Computed values

Q: What does SevenNet-0 (machine-learned potential) give for AgCu2Ni (space group F-43m)?
A: The V/N is 13.1 Å³/atom.

Task: estimate the DFT-PBEsol result for a freestanding sheet of ZrTi2SnS8 (biaxial strain ε_∥ = +1%).
Answer: E_vac − E_CBM 5.85 eV

Q: What does PBE+U give for CdMnSeTe (space group R3m, #160) (uniaxial ε_[0001] = +2%, ε_⊥ = 0) (remark: not the ground state)?
A: The effective mass of electrons is 0.08 m0.

Task: estimate the vdW-DF-cx result for a freestanding sheet of MgI2.
Answer: VBM depth below vacuum 6.25 eV

Q: What does PET-OMat-S (machine-learned potential) give for ZrS2 (space group Fm-3m, #225)?
A: The V/N is 20.5 Å³/atom.

Task: estimate the DFT-r2SCAN result for Zr2TiPtSi4 (space group Pm, #6) (under biaxial strain of +1% in the (100) plane).
Answer: length of lattice vector a 5.214 Å, b-axis length 3.846 Å, lattice constant c 6.564 Å, D_calc 6.846 g/cm³, nearest-neighbor distance averaged over all atoms 2.542 Å and d_min(Si–first shell) 2.432 Å

Q: What does DFT-PBEsol give for ordered Hf0.5Zr0.5O2 (space group Pc, #7) (uniaxial ε_[001] = +2.25%, ε_⊥ = 0)?
A: The nearest-neighbor distance averaged over all atoms is 2.076 Å, the d_min(Hf–first shell) is 2.038 Å and the d_max from Hf to its first coordination shell is 2.268 Å.

Task: estimate the GW (G0W0 from PBE) result for LiBr (space group F-43m).
Answer: calculated smallest direct gap 7.404 eV
Measurements on LiBr (NaCl structure, Fm-3m) find a band gap of 7.95 eV.